First-principles data

PET-MAD-S 1.6 (machine-learned potential) run on PbHf2Si3N8 (#5) (remark: doubtful: the cell and its end members may not have kept one structure) finished: alloy formation enthalpy from the C2 parent compounds Pb3Si3N8 and Hf3Si3N8 = 21.48 meV/atom
PW91 run on quartz (silicon dioxide) (#152), (0001) surface plane, film thickness 9.1 Å (remark: doubtful: it includes the strain energy of another functional's geometry) finished: γ_surf = 2.30 J m-2; vs measured: SiO2 (quartz, P3121): mean surface energy 0.78 J/m² (powder)
rev-vdW-DF2 run on WMoS2Te2 (P-6m2), neutral Te-on-S antisite, 24-atom cell, from the pure elements finished: E_form = 1.18 eV
PBE+D3(BJ) run on Bi2Te3 (bismuth(III) telluride) (#166), two-dimensional crystal, 2 monolayers finished: mean NN distance = 3.097 Å, thickness excluding van der Waals radii = 17.71 Å, average spacing between adjacent layers = 10.16 Å
PBEsol run on InHgPt (#131), Pt-site Au, 12.5% Au-doped (remark: doubtful: the k-mesh, or the interpolation on it, may be too coarse) finished: N(E) within ~0.4 eV of E_F = 0.395 states/eV per atom
r2SCAN run on TiPtSiGe (Pmn21), (100) surface, 5.5 Å film finished: N(E) within ~0.2 eV of E_F = 0.714 states/eV per atom
GFN1-xTB (tight binding) run on 1T-titanium(IV) sulfide (#164), with +3% equibiaxial strain applied parallel to (0001) (remark: doubtful: it relaxed to a cell whose proportions differ from the given one's by over 8%) finished: N(E) within ~0.4 eV of E_F = 0.580 states/eV per atom
PET-MAD-S 1.6 (machine-learned potential) run on WZrO4 (#22) finished: mean atomic volume = 12.8 A^3/atom
LDA run on NbTaO5 (0 1 0) surface (#11), film thickness 9.6 Å (remark: doubtful: it includes the strain energy of another functional's geometry) finished: γ_surf = 1.10 J m-2
PET-OMat-S (machine-learned potential) run on CdMnTe2 (Cm), neutral Te interstitial, 32-atom cell, from the pure elements finished: E_form = 1.13 eV
PBE run on face-centered cubic palladium (remark: doubtful) finished: N(E) within ~0.4 eV of E_F = 1.566 states/eV per atom
r2SCAN+rVV10 run on GeZrO4 (0 1 0) surface (#65), film thickness 6.7 Å finished: CBM depth below vacuum = 5.49 eV
HSE06 run on GaIn3Sb2P2 (#35) (remark: doubtful: it includes the strain energy of another functional's geometry) finished: alloy formation enthalpy from the P-43m parent compounds In3GaP4 and In3GaSb4 = 56.92 meV/atom
vdW-DF-C09 run on AlGaMnSe4 (#160), two-dimensional crystal, 2 monolayers finished: net magnetic moment μ = 0.63 Bohr magnetons per atom
PBEsol run on Ca2CuO3 (dicalcium cuprate) (#71), (0 0 1) surface plane, film thickness 6.0 Å finished: WF = 2.71 eV
PET-OMAD-S (machine-learned potential) run on germanium(IV) sulfide-II (1 1 0) surface, film thickness 13.8 Å finished: γ_surf = 0.56 J m-2
SCAN run on MoNbSe4, two-dimensional crystal finished: WF = 5.61 eV
MACE-MPA-0 (machine-learned potential) run on Co4HfZrSi4 (C2/m), (010) surface, 7.5 Å film finished: γ_surf = 2.37 J m-2
r2SCAN run on InSc3N4 (#47), In-site Ga, substitution level 1/4 finished: calculated maximum bandgap in the neighbourhood of the Fermi energy = 1.073 eV, calculated energy gap between occupied and unoccupied states = 1.073 eV
PBEsol run on Sc3LuN4 (#166), Sc-site Cd (site 1 of 2), substitution level 1/12 finished: unit-cell edge length a = 3.219 Å, c lattice constant = 31.46 Å, average distance from the dopant site to its 6 nearest neighbors = 2.375 Å, per-atom volume change ΔV/V_0 = 1.127 %
PBE run on Al3Sc2YN6 (#10) finished: mean atomic volume = 11.1 A^3/atom
PBE run on Ti2HfZrO8 (#21) finished: mean atomic volume = 13.0 A^3/atom
PBEsol run on NbVO4 (#113) finished: mean atomic volume = 10.8 A^3/atom
PBE+D3(BJ) run on Ga2TeSe (P-3m1) (remark: doubtful) finished: conduction-band effective mass = 0.08 m₀
PBE run on AlInS3 (#155), Al-site Hg, substitution level 1/6 (remark: doubtful: it includes the strain energy of another functional's geometry) finished: substitutional energy = 3.43 eV
PBE run on ZnNiCaP2 (1 0 0) surface (#119), film thickness 5.8 Å finished: WF = 4.08 eV
SCAN run on MoNbW4C6 (#8) finished: N(E) within ~0.4 eV of E_F = 0.275 states/eV per atom
PBE run on Ag2In (R-3m), (11-20) surface, 7.8 Å film finished: calculated band-gap energy = 0.00 eV
HSE06 run on LiNbO2 (lithium niobite) (#194), (11-20) surface plane, film thickness 5.7 Å finished: calculated band-gap energy = 0.67 eV
WC run on Mo2WSi6 (0 0 1) surface (#21), film thickness 19.8 Å (remark: doubtful: it includes the strain energy of another functional's geometry) finished: γ_surf = 2.20 J m-2
PET-OMat-S (machine-learned potential) run on PtCrTe4 (#164) (remark: without LO-TO splitting) finished: maximum zone-center phonon frequency (no LO-TO splitting) = 204 cm^-1
MACE-MPA-0 (machine-learned potential) run on HfTiZr2Si4O16 (C2), neutral O vacancy (site 3 of 8), 24-atom cell, from the pure elements finished: E_form = 5.70 eV